## IrCuLaP2 in I-4m2, tetragonal
GGA-PBEsol results
mass per unit volume: 9.316 g/cm^3
mean distance to the closest neighbouring atom: 2.531 Å
lattice parameter a: 4.025 Å
c-axis length: 10.04 Å
mean distance between the copper site and the 4 closest atoms: 2.389 Å